crystal, space group, system, functional, remark, result
CdUCa2O6, #225, -, HSE06 hybrid DFT, -, ΔHf -2.54 eV per atom
GaNbO4, C2/m, -, SCAN, doubtful: it includes the strain energy of another functional's geometry, ΔHf -2.51 eV per atom
GeH2ClI, #33, at 4 GPa, HSE06+D3, -, computed electronic band gap 4.29 eV
Pt2CoRu5Al8, I4/mmm, +1% biaxial strain in the (100) plane, DFT (PBEsol), -, electronic DOS in a window of about ±0.4 eV centered on the Fermi energy 0.527 states/eV per atom; strain energy per atom 3.268 meV/atom; average in-plane stress (tensile positive) 3.988 GPa